Computed values

Calculations on tetragonal Co1 Ir1 Si2 Sr2 in P-4m2, no. 115 with hybrid DFT (HSE06) yield a ΔEf of -0.58 eV per atom. With r2SCAN+D3(BJ)+SOC, we obtain for WMoAuAl5 in Pmm2 a ΔEf of -0.30 eV per atom. Calculations on MgCdSi2As4 in Aem2 with PBEsol+D3(BJ) (remark: doubtful: it includes the strain energy of another functional's geometry) yield a ΔEf of -0.09 eV per atom. Calculations on Nb3Sn2 in P4/mbm with PET-OMat-S (machine-learned potential) yield a ΔEf of 0.06 eV per atom. Experimentally, Ca4 O10 Ti3 (Pbca) has a formation enthalpy of -5671.7 kJ/mol (298 K). With AM05, we obtain for tetragonal Ca4 O10 Ti3 in I4/mmm, no. 139 (remark: doubtful: it includes the strain energy of another functional's geometry) a ΔEf of -3.22 eV per atom. With DFT (LDA), we obtain for YTiPd6 in Pmm2 (remark: doubtful: it includes the strain energy of another functional's geometry) a ΔEf of -0.68 eV per atom. With DFT (r2SCAN), we obtain for orthorhombic C1 Hf1 Ta2 in Cmcm, no. 63 a ΔEf of -0.38 eV per atom. Calculations on trigonal Au3 Cu3 In5 Pd1 in P3m1, no. 156 with DFT (r2SCAN) yield a ΔEf of -0.09 eV per atom. Calculations on rhombohedral S6 Sn1 Ta1 Ti1 in R3, no. 146 with HSE06+D3(BJ) yield a ΔEf of -1.08 eV per atom. With DFT (r2SCAN), we obtain for monoclinic aluminum orthotantalate in P21/c, no. 14 a ΔEf of -3.22 eV per atom. With DFT-PBEsol, we obtain for tetragonal ordered Cd0.6Zn0.4S in I-4m2, no. 119 a ΔEf of -0.68 eV per atom. Calculations on trigonal Hf2 S5 Se3 Sn2 in P3m1, no. 156 with r2SCAN+D3(BJ) yield a ΔEf of -1.13 eV per atom. Calculations on tetragonal F2 O2 Pt1 Sr2 in I4/mmm, no. 139 with SevenNet-l3i5 (machine-learned potential) yield a ΔEf of -2.55 eV per atom. With DFT (r2SCAN), we obtain for rhombohedral Cr2 V2 W1 in R-3m, no. 166 a ΔEf of 0.07 eV per atom. Calculations on trigonal Ag3 Au3 In5 Pt1 in P3m1, no. 156 with PET-OMat-S (machine-learned potential) yield a ΔEf of -0.06 eV per atom. With DFT-PBEsol, we obtain for monoclinic Bi1 Co1 Ti3 in P21/m, no. 11 a ΔEf of -0.25 eV per atom. Calculations on trigonal In2 N1 P1 in P3m1, no. 156 (P3m1 ordering, 38% unlike pairs) with DFT (LDA) (remark: doubtful: it includes the strain energy of another functional's geometry) yield a ΔEf of -0.10 eV per atom. With vdW-DF-C09, we obtain for monoclinic In2 Ti5 in C2/m, no. 12 (remark: doubtful: it includes the strain energy of another functional's geometry) a ΔEf of -0.13 eV per atom. With optB88-vdW, we obtain for Ta3PdAu2 in P4/mmm (remark: doubtful: it includes the strain energy of another functional's geometry) a ΔEf of -0.09 eV per atom. With MACE-MPA-0 (machine-learned potential), we obtain for hexagonal In1 La1 Pd1 Pt1 in P63mc, no. 186 a ΔEf of -0.88 eV per atom. With hybrid DFT (HSE06), we obtain for tetragonal H2 I4 K1 Rb1 in I422, no. 97 (I422 ordering, 33% unlike pairs) a ΔEf of -0.88 eV per atom. Calculations on orthorhombic F12 Hf1 Sr2 Zr1 in C222, no. 21 with DFT-PBEsol yield a ΔEf of -3.87 eV per atom. With AM05, we obtain for PbAl2SnO6 in P4/mmm a ΔEf of -1.99 eV per atom. With PET-OMat-S (machine-learned potential), we obtain for monoclinic Al2 K2 S3 Te1 in C2, no. 5 a ΔEf of -1.14 eV per atom. With hybrid DFT (HSE06), we obtain for tetragonal Cu1 Ir3 La2 Tl4 in P-4m2, no. 115 a ΔEf of -0.15 eV per atom. With DFT-PBEsol, we obtain for trigonal Al4 In2 P5 Sb1 in P3m1, no. 156 a ΔEf of -0.34 eV per atom. With OFR2, we obtain for trigonal Fe2 Pt1 V3 in P3m1, no. 156 (remark: doubtful: it includes the strain energy of another functional's geometry) a ΔEf of 0.05 eV per atom. Calculations on orthorhombic Au2 Ni1 in Cmmm, no. 65 with SCAN (remark: doubtful: it includes the strain energy of another functional's geometry) yield a ΔEf of 0.09 eV per atom. Calculations on Si5Ge3Sn2 in Cm with DFT (LDA) (remark: doubtful: it includes the strain energy of another functional's geometry) yield a ΔEf of 0.07 eV per atom. With MACE-MPA-0 (machine-learned potential), we obtain for cubic Cu1 Mg2 Ni1 in Fm-3m, no. 225 a ΔEf of -0.11 eV per atom. With DFT-PBEsol, we obtain for tetragonal Co4 Pt1 Ti5 in P4/mmm, no. 123 a ΔEf of -0.50 eV per atom. Calculations on tetragonal Ni1 O2 Sr1 in P4/mmm, no. 123 with DFT-PBEsol yield a ΔEf of -1.81 eV per atom.